Relaxed structures from a DFT study of these cases:
- a regular Si-Si bond with added F near the interface of SiO2 on relaxed Si0.5Ge0.5(001)
- a regular Si-Si bond near the interface of SiO2 on relaxed Si0.5Ge0.5(001)

They can include metastable forms and reference structures, such as a clean host or a free molecule. Learned potentials proposed many of the starting structures, and made any amorphous part.

A periodic cell (FGe47H4O72Si89, charge -1), relaxed in r2SCAN:
213
Lattice="11.1006 0 0 0 11.1006 0 0.0499 0.6202 30.3851" pbc="T T T"
H 2.688 8.351 0.021
O 10.369 5.634 0.17
O 10.884 0.302 0.449
O 5.409 9.17 0.42
Ge 1.682 7.33 0.543
O 3.545 10.93 0.473
Ge 6.658 1.133 0.56
Si 0.928 1.431 0.748
F 3.087 3.175 0.739
Si 4.274 4.367 0.71
Si 6.477 6.191 0.724
Si 9.493 4.482 0.922
Si 9.884 10.197 0.898
Si 5.907 8.254 1.702
Si 2.7 0.335 1.817
Ge 5.69 2.916 1.96
Si 2.848 5.785 1.956
Ge 0.095 8.532 1.999
Si 8.207 0.128 2.106
Ge 10.998 3.056 2.058
Si 8.136 5.686 2.307
Ge 4.144 1.573 3.301
Si 1.438 4.399 3.329
Ge 4.262 7.208 3.252
Si 6.94 9.722 3.341
Si 1.537 9.902 3.317
Ge 9.614 1.589 3.434
Ge 9.708 7.136 3.386
Si 6.956 4.183 3.57
Ge 0.033 0.132 4.697
Si 2.788 2.989 4.702
Si 2.863 8.533 4.716
Ge 5.507 11.162 4.681
Ge 0.011 5.693 4.759
Ge 5.501 5.67 4.75
Si 8.361 8.515 4.786
Si 8.336 2.912 4.93
Ge 1.434 1.563 6.098
Ge 1.458 7.119 6.101
Ge 6.986 7.065 6.125
Si 9.723 9.886 6.138
Ge 6.93 1.451 6.158
Si 4.107 4.327 6.152
Si 9.723 4.333 6.192
Si 4.148 9.87 6.157
Ge 5.547 2.947 7.512
Ge 0.042 2.959 7.534
Si 2.761 5.689 7.526
Si 8.334 5.679 7.543
Ge 0.038 8.522 7.517
Ge 5.579 8.509 7.513
Si 2.78 11.24 7.512
Si 8.343 11.204 7.537
Ge 4.133 1.547 8.916
Ge 9.707 1.537 8.904
Si 1.425 4.328 8.925
Si 6.976 4.303 8.912
Ge 4.147 7.096 8.893
Ge 9.697 7.104 8.908
Si 1.437 9.882 8.922
Si 6.981 9.862 8.917
Si 2.793 2.976 10.298
Si 8.356 2.951 10.288
Ge 5.551 5.675 10.283
Ge 11.092 5.666 10.299
Si 2.8 8.505 10.295
Si 8.322 8.509 10.292
Ge 0.024 11.238 10.317
Ge 5.577 11.241 10.299
Ge 1.446 1.584 11.708
Ge 7.002 1.57 11.702
Si 4.144 4.33 11.685
Si 9.691 4.299 11.698
Ge 1.431 7.065 11.673
Ge 6.958 7.095 11.681
Si 4.169 9.871 11.672
Si 9.678 9.866 11.658
Si 8.308 5.662 13.045
Ge 11.069 8.473 13.001
Si 2.842 11.256 13.043
Ge 0.029 2.996 13.126
Ge 5.598 3.037 13.072
Si 2.765 5.638 13.092
Ge 5.537 8.499 13.091
Si 8.363 11.234 13.072
Si 1.386 9.879 14.279
Ge 4.254 1.575 14.44
Ge 9.706 6.997 14.419
Si 7.02 9.838 14.427
Ge 9.7 1.571 14.485
Si 6.931 4.439 14.525
Ge 4.067 7.084 14.472
Si 1.449 4.312 14.582
Si 2.62 8.516 15.733
Si 8.315 3.028 15.818
Si 8.386 8.459 15.775
Ge 0.077 11.213 15.784
Ge 5.707 11.231 15.829
Si 2.823 2.863 15.916
Ge 0.048 5.737 15.976
Ge 5.502 5.834 15.968
Ge 3.738 10.248 16.878
Si 2.002 0.842 16.989
Si 10.186 9.406 16.967
Si 0.83 7.755 17.094
Si 7.125 1.554 17.166
Ge 9.805 4.163 17.34
Si 4.213 4.266 17.269
Si 6.943 7.318 17.255
H 10.792 3.096 17.835
O 8.351 0.92 18.095
O 7.613 6.209 18.234
O 6.364 8.477 18.284
H 3.918 9.866 18.34
Si 5.494 2.636 18.422
O 3.255 5.068 18.389
O 9.797 9.843 18.517
O 1.82 0.736 18.653
O 1.058 7.661 18.744
O 4.313 1.57 18.837
Si 8.786 5.477 19.065
Si 8.903 10.996 19.217
O 0.847 5.201 19.548
Si 2.875 1.553 19.575
O 2.19 3 19.644
Si 2.327 4.581 19.631
O 9.817 6.631 19.586
O 6.206 3.082 19.814
Si 0.315 6.708 19.82
Si 6.534 9.085 19.776
O 7.583 10.307 19.865
O 9.833 0.673 20.315
O 5.09 9.609 20.323
O 8.097 4.8 20.376
O 7.029 7.927 20.816
Si 6.676 4.197 20.87
O 5.51 5.317 20.914
O 3.159 1.028 21.061
O 2.925 4.997 21.064
O 3.881 7.397 21.08
O 0.641 7.189 21.322
Si 4.156 5.881 21.579
Si 4.302 8.886 21.552
Si 10.407 11.42 21.798
O 3.011 9.716 22.021
O 9.885 9.918 22.043
O 0.912 11.397 22.036
Si 2.509 11.248 22.239
O 6.873 3.456 22.28
Si 6.812 7.905 22.424
O 5.411 8.684 22.74
O 9.782 1.326 22.883
Si 0.522 6.936 22.911
O 6.803 6.395 22.976
O 10.992 5.488 23.244
O 4.163 5.789 23.193
O 7.997 8.612 23.203
Si 9.498 9.102 23.369
O 1.955 7.101 23.616
O 10.615 7.984 23.589
O 3.058 0.627 23.681
Si 6.54 3.037 23.802
O 5.177 2.187 23.878
O 7.695 2.046 24.33
Si 9.304 1.991 24.276
O 9.877 3.474 24.316
Si 3.181 6.362 24.355
Si 10.106 5.035 24.524
Si 7.112 5.903 24.497
O 8.711 5.835 24.629
Si 4.02 1.43 24.718
O 6.491 4.413 24.67
O 9.424 9.996 24.677
O 2.686 5.133 25.254
O 3.941 7.444 25.271
O 3.123 2.571 25.401
O 6.511 7.001 25.529
O 9.838 1.22 25.59
O 10.896 5.306 25.896
Si 10.093 10.757 25.898
O 4.654 11.579 25.874
O 0.584 10.44 25.984
Si 3.15 3.942 26.238
Si 5.194 7.609 26.287
O 5.265 9.17 26.718
O 4.598 4.239 26.873
Si 4.476 10.537 27.121
O 9.421 10.249 27.277
O 2.883 10.259 27.266
Si 1.401 10.865 27.33
O 1.314 1.368 27.378
O 2.146 3.816 27.468
Si 10.598 5.074 27.467
O 4.997 6.726 27.618
O 10.753 3.493 27.843
O 9.098 5.58 27.811
Si 1.096 2.786 28.111
Si 5.169 5.172 28.069
O 6.708 4.7 28.22
O 0.58 5.963 28.287
Si 10.162 9.703 28.615
O 0.598 10.266 28.602
O 4.979 11.123 28.556
O 10.3 8.105 28.678
Si 7.963 5.4 28.959
O 4.379 5.007 29.445
Si 0.179 7.038 29.439
O 7.415 6.774 29.64
H 7.454 2.268 29.722
O 1.38 2.6 29.662
O 9.32 10.233 29.875
O 8.607 4.437 30.115
Si 5.059 11.24 30.205

A periodic cell (FGe47H4O72Si89, charge -1), relaxed in r2SCAN:
213
Lattice="11.1006 0 0 0 11.1006 0 0.0499 0.6202 30.3851" pbc="T T T"
O 10.378 5.517 0.089
O 10.975 0.394 0.379
F 7.966 7.926 0.355
O 3.473 11.02 0.429
Ge 1.644 7.294 0.49
O 5.222 9.184 0.529
Ge 6.595 1.157 0.551
Si 4.807 4.943 0.663
Si 6.927 6.634 0.656
Si 9.912 10.304 0.774
Si 0.971 1.51 0.855
Si 9.501 4.421 0.907
Si 5.736 8.287 1.823
Si 2.703 0.345 1.851
Ge 5.587 2.996 1.88
Si 2.852 5.712 1.857
Ge 0.064 8.57 1.905
Si 8.197 0.144 2.044
Ge 10.96 3.056 2.143
Si 8.19 5.643 2.315
Ge 4.133 1.622 3.294
Si 1.443 4.406 3.322
Ge 4.13 7.181 3.273
Ge 9.716 7.168 3.347
Si 6.923 9.755 3.331
Si 1.493 9.902 3.293
Ge 9.553 1.575 3.453
Si 6.902 4.188 3.531
Ge 5.521 0.117 4.669
Ge 11.106 0.137 4.691
Si 2.771 3.004 4.712
Ge 0.023 5.742 4.734
Ge 5.476 5.695 4.731
Si 2.797 8.549 4.726
Si 8.347 8.529 4.758
Si 8.294 2.945 4.917
Ge 1.413 1.57 6.091
Si 4.098 4.347 6.15
Ge 1.432 7.142 6.129
Ge 6.97 7.084 6.102
Si 4.136 9.899 6.118
Si 9.704 9.889 6.131
Ge 6.915 1.488 6.173
Si 9.716 4.361 6.154
Ge 0.023 2.98 7.515
Ge 5.529 2.971 7.523
Si 2.752 5.707 7.527
Si 8.323 5.695 7.521
Ge 5.564 8.534 7.487
Ge 11.11 8.539 7.532
Si 8.332 11.221 7.529
Si 2.769 11.251 7.499
Ge 4.117 1.558 8.912
Ge 9.698 1.553 8.894
Si 1.412 4.339 8.916
Si 6.971 4.323 8.905
Ge 4.143 7.117 8.883
Ge 9.675 7.113 8.909
Si 1.428 9.897 8.917
Si 6.967 9.877 8.906
Si 2.779 2.988 10.294
Si 8.348 2.963 10.28
Ge 5.547 5.696 10.275
Ge 11.083 5.677 10.295
Si 2.792 8.518 10.29
Si 8.305 8.523 10.287
Ge 0.018 11.256 10.31
Ge 5.566 11.254 10.294
Si 9.672 9.878 11.649
Ge 1.439 1.595 11.708
Ge 6.995 1.581 11.697
Si 4.139 4.343 11.675
Si 9.686 4.306 11.693
Ge 1.426 7.075 11.67
Ge 6.95 7.109 11.682
Si 4.162 9.88 11.669
Si 8.304 5.671 13.037
Ge 11.063 8.484 12.997
Si 2.836 11.264 13.04
Ge 0.023 3.004 13.124
Ge 5.591 3.049 13.067
Si 2.764 5.646 13.09
Ge 5.529 8.509 13.092
Si 8.358 11.242 13.068
Si 1.383 9.884 14.279
Ge 4.25 1.581 14.435
Ge 9.701 7.001 14.415
Si 7.017 9.844 14.425
Ge 9.699 1.575 14.483
Si 6.932 4.449 14.519
Ge 4.069 7.088 14.477
Si 1.447 4.317 14.578
Si 2.618 8.519 15.734
Si 8.315 3.036 15.811
Si 8.379 8.46 15.774
Ge 0.076 11.216 15.788
Ge 5.706 11.24 15.825
Si 2.818 2.864 15.912
Ge 0.045 5.741 15.972
Ge 5.513 5.84 15.975
Ge 3.74 10.25 16.878
Si 2.003 0.844 16.994
Si 10.185 9.398 16.957
Si 0.83 7.752 17.097
Si 7.135 1.558 17.16
Ge 9.81 4.161 17.336
Si 4.224 4.256 17.255
Si 6.955 7.322 17.282
H 10.801 3.09 17.815
O 8.377 0.918 18.064
O 7.638 6.213 18.253
O 6.383 8.473 18.324
H 3.928 9.862 18.339
Si 5.498 2.626 18.418
O 3.29 5.068 18.387
O 9.782 9.817 18.506
O 1.828 0.739 18.66
O 1.058 7.651 18.748
O 4.332 1.543 18.834
Si 8.802 5.461 19.08
Si 8.917 10.997 19.195
O 0.881 5.178 19.527
Si 2.897 1.54 19.579
Si 2.367 4.577 19.628
O 9.842 6.597 19.622
O 2.239 2.997 19.651
O 6.17 3.112 19.814
Si 0.343 6.677 19.826
Si 6.558 9.106 19.807
O 7.586 10.349 19.86
O 9.874 0.665 20.273
O 8.109 4.77 20.382
O 5.112 9.621 20.358
Si 6.667 4.212 20.871
O 5.551 5.383 20.908
O 7.088 7.982 20.866
O 3.171 1.014 21.067
O 2.966 5.007 21.058
O 3.891 7.419 21.11
O 0.708 7.119 21.33
Si 4.186 5.902 21.584
Si 4.326 8.899 21.589
Si 10.422 11.381 21.758
O 9.948 9.848 21.943
O 3.028 9.722 22.058
O 0.919 11.409 22.057
O 6.796 3.47 22.285
Si 2.519 11.254 22.259
Si 6.864 7.957 22.475
O 9.71 1.241 22.83
O 5.437 8.694 22.776
Si 0.568 6.875 22.919
O 6.894 6.439 23.009
O 4.209 5.781 23.195
O 11.067 5.425 23.287
O 8.026 8.713 23.264
Si 9.575 9.098 23.316
O 10.61 7.908 23.536
O 3.072 0.639 23.696
O 1.987 7.071 23.652
Si 6.502 3.06 23.817
O 5.09 2.306 23.97
O 9.694 3.473 24.094
Si 9.211 1.96 24.185
O 7.601 1.968 24.268
Si 3.22 6.317 24.371
Si 10.108 4.953 24.505
Si 7.195 5.926 24.526
O 9.704 10.061 24.562
O 6.581 4.432 24.692
O 8.797 5.879 24.681
Si 4.001 1.423 24.777
O 2.727 5.055 25.231
O 3.979 7.379 25.31
O 9.784 1.292 25.541
O 3.042 2.468 25.539
O 6.571 7.013 25.554
Si 10.198 10.858 25.838
O 10.896 4.966 25.903
O 4.7 11.544 25.876
O 0.705 10.751 25.995
Si 3.13 3.896 26.279
Si 5.237 7.563 26.319
O 5.289 9.125 26.758
O 4.584 4.16 26.909
O 9.506 10.21 27.142
Si 4.519 10.51 27.137
O 2.928 10.247 27.276
Si 1.48 10.914 27.416
O 2.141 3.881 27.529
Si 10.603 4.958 27.491
O 5.058 6.64 27.624
O 1.476 1.373 27.785
O 9.079 5.403 27.783
O 10.828 3.454 28.092
Si 5.192 5.085 28.093
O 6.702 4.511 28.204
O 0.513 6.039 28.162
Si 1.218 2.855 28.347
Si 10.162 9.709 28.54
O 0.642 10.119 28.539
O 5.004 11.093 28.582
O 10.165 8.116 28.743
Si 7.949 5.23 28.937
Si 0.11 7.035 29.386
O 4.446 4.992 29.519
O 7.364 6.608 29.523
H 7.358 2.232 29.671
O 9.381 10.491 29.697
O 1.6 2.882 29.904
O 8.592 4.333 30.145
Si 5.001 11.245 30.231
H 2.714 8.916 30.335

A periodic cell (FGe47H4O72Si89, net moment 1 μB), relaxed in r2SCAN:
213
Lattice="11.1006 0 0 0 11.1006 0 0.0499 0.6202 30.3851" pbc="T T T"
O 10.362 5.53 0.069
O 11.037 0.41 0.364
O 5.288 9.126 0.413
O 3.528 10.964 0.446
Ge 6.634 1.119 0.503
Ge 1.624 7.302 0.458
F 8.407 8.027 0.535
Si 4.434 4.636 0.709
Si 9.959 10.333 0.74
Si 1.04 1.513 0.846
Si 7.335 6.842 0.781
Si 9.555 4.415 0.935
Si 5.747 8.27 1.747
Si 2.747 0.326 1.848
Ge 5.625 2.919 1.867
Si 2.718 5.706 1.893
Ge 0.097 8.599 1.895
Si 8.231 0.135 2.018
Ge 10.995 3.024 2.142
Si 8.334 5.619 2.422
Ge 4.151 7.141 3.211
Ge 4.155 1.591 3.31
Si 6.955 9.73 3.294
Si 1.525 9.907 3.292
Ge 9.567 1.561 3.446
Si 1.407 4.377 3.384
Ge 9.813 7.2 3.412
Si 6.899 4.192 3.503
Ge 0.023 0.13 4.69
Si 2.792 2.987 4.722
Ge 5.484 5.688 4.716
Si 2.835 8.534 4.695
Ge 5.554 11.183 4.665
Ge 0.047 5.735 4.806
Si 8.367 8.527 4.762
Si 8.294 2.936 4.893
Ge 1.424 1.558 6.096
Si 4.115 4.338 6.148
Ge 1.485 7.142 6.142
Ge 6.982 7.078 6.094
Si 4.156 9.877 6.11
Si 9.722 9.889 6.133
Ge 6.938 1.473 6.165
Si 9.705 4.346 6.164
Ge 0.029 2.97 7.514
Ge 5.545 2.955 7.514
Si 2.782 5.698 7.538
Si 8.323 5.686 7.524
Ge 0.032 8.532 7.526
Ge 5.578 8.521 7.488
Si 2.784 11.235 7.491
Si 8.352 11.217 7.531
Ge 4.128 1.546 8.905
Ge 9.713 1.544 8.901
Si 1.422 4.332 8.911
Si 6.977 4.312 8.907
Ge 4.165 7.107 8.894
Ge 9.69 7.104 8.9
Si 1.442 9.889 8.917
Si 6.981 9.871 8.9
Si 2.787 2.976 10.286
Si 8.357 2.955 10.28
Ge 5.561 5.683 10.284
Ge 11.093 5.668 10.291
Si 2.803 8.508 10.289
Si 8.319 8.515 10.28
Ge 0.032 11.246 10.312
Ge 5.577 11.245 10.289
Si 9.682 9.868 11.646
Ge 1.449 1.588 11.707
Ge 7.003 1.573 11.694
Si 4.144 4.331 11.672
Si 9.695 4.299 11.689
Ge 1.433 7.068 11.667
Ge 6.965 7.103 11.68
Si 4.171 9.873 11.665
Si 8.316 5.665 13.034
Ge 11.068 8.474 12.997
Si 2.844 11.256 13.037
Ge 0.029 2.997 13.121
Ge 5.597 3.04 13.064
Si 2.769 5.638 13.086
Ge 5.537 8.502 13.088
Si 8.366 11.233 13.062
Si 1.39 9.876 14.276
Ge 4.254 1.573 14.43
Ge 9.707 6.993 14.418
Si 7.023 9.839 14.421
Ge 9.703 1.567 14.479
Si 6.938 4.445 14.512
Ge 4.073 7.08 14.471
Si 1.45 4.312 14.574
Si 2.623 8.511 15.731
Si 8.32 3.032 15.804
Si 8.381 8.453 15.772
Ge 0.079 11.207 15.782
Ge 5.708 11.235 15.818
Si 2.821 2.857 15.902
Ge 0.052 5.734 15.974
Ge 5.518 5.834 15.966
Ge 3.745 10.243 16.872
Si 2.007 0.837 16.985
Si 10.189 9.391 16.954
Si 0.837 7.747 17.102
Si 7.133 1.557 17.151
Si 4.224 4.252 17.242
Ge 9.815 4.15 17.333
Si 6.953 7.316 17.282
H 10.805 3.077 17.808
O 8.374 0.907 18.042
O 7.639 6.198 18.237
O 6.38 8.457 18.331
H 3.937 9.857 18.332
Si 5.495 2.626 18.412
O 3.289 5.074 18.365
O 9.78 9.811 18.5
O 1.83 0.734 18.648
O 4.337 1.535 18.831
O 1.06 7.65 18.753
Si 8.804 5.455 19.071
Si 8.91 10.992 19.18
O 0.881 5.175 19.513
Si 2.897 1.54 19.568
O 2.244 2.999 19.622
Si 2.37 4.58 19.609
O 9.84 6.595 19.607
O 6.155 3.13 19.805
Si 0.34 6.67 19.823
Si 6.55 9.105 19.809
O 7.579 10.347 19.847
O 9.864 0.671 20.252
O 8.108 4.772 20.376
O 5.103 9.625 20.353
Si 6.661 4.226 20.86
O 5.556 5.406 20.912
O 7.076 7.994 20.887
O 2.972 5.005 21.038
O 3.153 1.025 21.062
O 3.875 7.428 21.108
O 0.69 7.089 21.338
Si 4.178 5.911 21.574
Si 4.307 8.911 21.582
Si 10.4 11.386 21.739
O 9.917 9.854 21.919
O 3.006 9.731 22.046
O 0.894 11.412 22.049
Si 2.495 11.26 22.247
O 6.79 3.486 22.276
Si 6.838 7.982 22.494
O 9.682 1.251 22.805
O 5.407 8.717 22.782
Si 0.54 6.874 22.928
O 6.851 6.47 23.049
O 4.185 5.792 23.188
O 11.051 5.431 23.34
O 7.998 8.739 23.286
Si 9.552 9.111 23.299
O 10.575 7.911 23.52
O 3.042 0.649 23.688
O 1.959 7.082 23.662
Si 6.478 3.063 23.797
O 5.053 2.331 23.935
O 9.61 3.495 24.05
O 7.558 1.949 24.248
Si 9.169 1.969 24.151
Si 3.191 6.312 24.362
Si 10.051 4.95 24.517
Si 7.156 5.926 24.549
O 9.721 10.088 24.532
Si 3.992 1.426 24.749
O 6.561 4.422 24.694
O 8.759 5.9 24.709
O 2.696 5.033 25.203
O 3.939 7.353 25.337
O 9.762 1.324 25.514
O 3.052 2.447 25.571
O 6.524 6.964 25.625
Si 10.199 10.897 25.801
O 4.726 11.543 25.826
O 10.789 4.894 25.944
O 0.706 10.81 25.968
Si 3.108 3.896 26.265
Si 5.188 7.556 26.347
O 5.268 9.124 26.751
O 4.558 4.203 26.913
O 9.516 10.232 27.107
Si 4.524 10.53 27.092
O 2.932 10.305 27.247
Si 1.477 10.949 27.389
O 2.101 3.896 27.504
Si 10.529 4.958 27.53
O 4.975 6.687 27.699
O 1.426 1.393 27.814
O 9.009 5.42 27.877
Si 5.082 5.127 28.13
O 0.457 6.07 28.127
O 10.801 3.489 28.192
Si 1.204 2.883 28.363
O 6.596 4.629 28.392
Si 10.176 9.742 28.5
O 0.665 10.098 28.495
O 5.019 11.118 28.538
O 10.131 8.152 28.749
Si 7.901 5.299 29.054
Si 0.081 7.059 29.359
O 4.221 4.947 29.495
H 7.388 2.234 29.634
O 9.423 10.568 29.649
O 7.383 6.713 29.696
O 1.661 2.91 29.907
O 8.533 4.377 30.244
Si 5.032 11.219 30.18
H 2.759 8.865 30.329

A periodic cell (FGe47H4O72Si89, charge +2, net moment 1 μB), relaxed in r2SCAN:
213
Lattice="11.1006 0 0 0 11.1006 0 0.0499 0.6202 30.3851" pbc="T T T"
O 10.373 5.517 0.054
O 11.065 0.439 0.339
Ge 1.613 7.304 0.389
O 5.295 9.119 0.392
O 3.547 10.969 0.44
Ge 6.659 1.092 0.451
F 8.433 8.063 0.512
Si 4.12 4.318 0.74
Si 9.981 10.356 0.682
Si 7.394 6.867 0.778
Si 1.059 1.532 0.86
Si 9.572 4.412 0.931
Si 5.767 8.279 1.726
Si 2.764 0.317 1.84
Ge 5.665 2.884 1.842
Ge 0.111 8.612 1.85
Si 2.644 5.721 1.893
Si 8.253 0.137 1.985
Ge 10.99 3.021 2.161
Si 8.375 5.639 2.425
Ge 4.182 7.122 3.178
Ge 4.155 1.591 3.31
Si 6.978 9.736 3.267
Si 1.53 9.901 3.265
Ge 9.563 1.549 3.437
Si 1.391 4.364 3.409
Ge 9.845 7.228 3.4
Si 6.903 4.233 3.487
Ge 0.033 0.123 4.681
Si 2.804 2.99 4.731
Ge 5.482 5.696 4.723
Si 2.834 8.518 4.666
Ge 5.578 11.184 4.653
Ge 0.05 5.75 4.817
Si 8.378 8.538 4.753
Si 8.283 2.933 4.873
Ge 1.427 1.552 6.086
Si 4.123 4.34 6.15
Si 9.697 4.347 6.143
Ge 1.498 7.146 6.14
Ge 6.996 7.087 6.082
Si 4.163 9.869 6.076
Si 9.731 9.892 6.126
Ge 6.942 1.478 6.159
Ge 0.027 2.97 7.506
Ge 5.549 2.956 7.524
Si 2.793 5.702 7.547
Si 8.327 5.688 7.523
Ge 0.038 8.536 7.529
Ge 5.582 8.526 7.484
Si 2.794 11.226 7.481
Si 8.362 11.221 7.531
Ge 4.134 1.537 8.897
Ge 9.719 1.547 8.896
Si 1.425 4.332 8.899
Si 6.984 4.314 8.903
Ge 4.175 7.112 8.891
Ge 9.7 7.102 8.893
Si 1.451 9.89 8.909
Si 6.988 9.874 8.89
Si 2.787 2.97 10.287
Si 8.364 2.958 10.287
Ge 5.571 5.688 10.296
Ge 11.102 5.668 10.298
Si 2.808 8.511 10.297
Si 8.325 8.515 10.282
Ge 0.042 11.249 10.316
Ge 5.586 11.244 10.298
Si 9.691 9.868 11.64
Ge 1.453 1.587 11.71
Ge 7.009 1.574 11.695
Si 4.147 4.329 11.665
Si 9.704 4.3 11.689
Ge 1.442 7.067 11.668
Ge 6.975 7.109 11.683
Si 4.178 9.871 11.665
Si 8.327 5.668 13.041
Ge 11.071 8.473 13.01
Si 2.851 11.253 13.044
Ge 0.032 2.996 13.134
Ge 5.601 3.04 13.073
Si 2.775 5.635 13.096
Ge 5.541 8.502 13.102
Si 8.376 11.234 13.07
Si 1.398 9.873 14.28
Ge 4.257 1.568 14.432
Ge 9.713 6.991 14.43
Si 7.032 9.841 14.424
Ge 9.71 1.563 14.491
Si 6.948 4.449 14.513
Ge 4.08 7.078 14.48
Si 1.453 4.312 14.581
Si 2.628 8.508 15.743
Si 8.327 3.04 15.811
Si 8.381 8.452 15.781
Ge 0.085 11.199 15.793
Ge 5.713 11.237 15.825
Si 2.824 2.851 15.903
Ge 0.055 5.731 15.992
Ge 5.531 5.833 15.976
Ge 3.755 10.239 16.88
Si 2.015 0.83 16.994
Si 10.189 9.384 16.965
Si 0.842 7.747 17.12
Si 7.141 1.563 17.155
Si 4.23 4.247 17.234
Si 6.955 7.325 17.306
Ge 9.821 4.146 17.353
H 10.811 3.064 17.802
O 8.396 0.904 18.01
O 7.654 6.199 18.235
O 3.304 5.091 18.337
H 3.953 9.845 18.335
Si 5.492 2.621 18.421
O 6.379 8.457 18.352
O 9.763 9.799 18.5
O 1.839 0.729 18.65
O 4.35 1.516 18.836
O 1.065 7.653 18.764
Si 8.808 5.458 19.09
Si 8.904 10.997 19.172
O 0.893 5.166 19.468
Si 2.905 1.541 19.571
O 2.272 3.007 19.574
Si 2.387 4.587 19.584
O 9.854 6.589 19.616
O 6.13 3.173 19.799
Si 0.355 6.651 19.828
Si 6.539 9.13 19.826
O 7.554 10.383 19.825
O 9.864 0.672 20.233
O 8.104 4.778 20.386
O 5.087 9.645 20.358
Si 6.645 4.257 20.866
O 5.565 5.458 20.925
O 7.085 8.049 20.92
O 2.989 5.013 21.01
O 3.132 1.05 21.074
O 3.856 7.457 21.117
O 0.734 7.014 21.346
Si 4.17 5.94 21.57
Si 4.288 8.939 21.593
Si 10.377 11.369 21.724
O 9.941 9.817 21.872
O 2.982 9.757 22.05
O 0.863 11.449 22.061
O 6.751 3.507 22.277
Si 2.464 11.283 22.254
Si 6.837 8.051 22.528
O 9.577 1.179 22.783
O 5.387 8.754 22.797
Si 0.524 6.813 22.933
O 6.874 6.536 23.077
O 4.155 5.813 23.185
O 7.98 8.852 23.318
Si 9.566 9.091 23.26
O 11.09 5.357 23.379
O 10.456 7.785 23.423
O 3.004 0.671 23.699
O 1.914 7.092 23.711
Si 6.427 3.092 23.796
O 4.989 2.386 23.947
O 9.578 3.448 23.996
Si 9.093 1.935 24.116
O 7.487 1.96 24.247
Si 3.172 6.323 24.369
Si 10.039 4.879 24.51
O 9.94 10.021 24.487
Si 7.165 5.94 24.556
O 6.524 4.453 24.691
O 8.765 5.851 24.727
Si 3.957 1.444 24.752
O 2.699 5.036 25.221
O 3.944 7.348 25.349
O 9.677 1.277 25.476
O 3.024 2.438 25.624
O 6.546 6.97 25.654
Si 10.234 10.896 25.765
O 4.714 11.55 25.81
O 10.743 4.758 25.958
O 0.731 10.948 26.011
Si 3.091 3.899 26.281
Si 5.199 7.566 26.341
O 5.273 9.132 26.75
O 4.537 4.199 26.958
O 9.539 10.192 27.052
Si 4.526 10.537 27.069
O 2.94 10.312 27.274
Si 1.497 10.981 27.429
O 2.094 3.919 27.536
Si 10.503 4.904 27.532
O 4.989 6.702 27.712
O 8.984 5.373 27.902
O 1.489 1.394 27.966
Si 5.079 5.149 28.129
O 0.415 6.061 28.082
O 10.811 3.476 28.274
Si 1.229 2.905 28.42
O 6.558 4.606 28.469
Si 10.178 9.737 28.457
O 0.669 10.075 28.486
O 5.036 11.129 28.519
O 10.103 8.152 28.751
Si 7.886 5.272 29.081
Si 0.055 7.045 29.311
O 4.203 5.045 29.529
H 7.404 2.238 29.593
O 9.436 10.594 29.601
O 7.365 6.688 29.733
O 1.71 2.996 29.972
Si 5.037 11.21 30.147
O 8.523 4.365 30.283
H 2.796 8.828 30.3
